{"compound": "CsKNa2", "space_group": "P4/mmm", "method": "MACE-MPA-0 (machine-learned potential)", "CsK3–CsNa3 mixing energy (P4/mmm endmembers as reference) [meV atom⁻¹]": -0.079}